Calculated properties

According to HSE, the neutral molybdenum vacancy (VMo) in Mo1 N4 Sc3 in P2/c (supercell of 32 atoms) has a density of states within about 0.4 eV of the Fermi level of 0.108 states/eV per atom. At the v2-sregTM level, Al7 Rh2 Ru5 in P2/m shows a density of states within about 0.4 eV of the Fermi level of 0.590 states/eV per atom. According to r2SCAN+rVV10, B2 Ba1 Co2 in I4/mmm has a density of states within about 0.4 eV of the Fermi level of 0.380 states/eV per atom. At the optB88-vdW level, a bromine substitutional on iodine (BrI) (site 1 of 2) in I12 Ru1 Y7 in R-3 (1 of 24 replaced) shows a density of states within about 0.4 eV of the Fermi level of 0.493 states/eV per atom. At the GGA-PBEsol level, a phosphorus substitutional on boron (PB) in AlB2-type CrB2 in P6/mmm (6.25% P-doped) shows a density of states within about 0.4 eV of the Fermi level of 0.736 states/eV per atom, a spin polarisation near the Fermi level of 42.27 %, a net spin moment of the cell of 9.403 μB and a largest spin moment on one atom of 1.214 μB. At the HSE level, a tungsten substitutional on niobium (WNb) in Nb2 Pd9 Y1 in P4/mmm (1 of 8 replaced) shows a density of states within about 0.4 eV of the Fermi level of 0.706 states/eV per atom. According to r²SCAN, Fe1 Sc5 Zn4 in P4/mmm has a density of states within about 0.4 eV of the Fermi level of 0.693 states/eV per atom. According to r2SCAN-L, Nb2 Ta1 W5 in I4/mmm has a density of states within about 0.4 eV of the Fermi level of 0.559 states/eV per atom. At the GFN1-xTB (tight binding) level, a neutral Si vacancy (site 6 of 11) in Ge4Si11C in Pm (32-atom cell) shows a density of states within about 0.4 eV of the Fermi level of 0.305 states/eV per atom. According to r²SCAN, In3AlN2P2 in Pmm2 has a density of states within about 0.4 eV of the Fermi level of 0.076 states/eV per atom. At the GGA-PBEsol level, a neutral boron interstitial (B_i) in Pd7 Rh1 in Fm-3m (supercell of 32 atoms) shows a density of states within about 0.4 eV of the Fermi level of 1.546 states/eV per atom. According to GGA-PBEsol, a neutral carbon interstitial (C_i) in Mo1 Ni1 P2 Sr1 in I-4m2 (supercell of 25 atoms) has a density of states within about 0.4 eV of the Fermi level of 0.469 states/eV per atom. According to r²SCAN, an iron substitutional on manganese (FeMn) in Ag1 In2 Mn1 Te4 in I-42m (1 of 4 replaced) has a density of states within about 0.4 eV of the Fermi level of 0.315 states/eV per atom, a spin polarisation near the Fermi level of -42.37 %, a net spin moment of the cell of 16.26 μB and a largest spin moment on one atom of 4.421 μB. According to GGA-PBEsol, an aluminum substitutional on zinc (AlZn) in Au2 Pt1 Zn1 in P4mm (12.5% Al-doped) has a density of states within about 0.4 eV of the Fermi level of 0.309 states/eV per atom. At the GGA-PBEsol level, La1 Lu5 N6 in C2/m shows a density of states within about 0.4 eV of the Fermi level of 0.080 states/eV per atom, a shear modulus (Hill average) of 126.6 GPa, a Young's modulus (Hill average) of 304.6 GPa, a highest zone-centre vibration of the computed cell of 578.2 cm⁻¹, a Poisson's ratio (Hill average) of 0.203 and a longitudinal speed of sound in a polycrystal of 5.569 km/s. At the HSE03 level, cubic TaC shows a density of states within about 0.4 eV of the Fermi level of 0.268 states/eV per atom.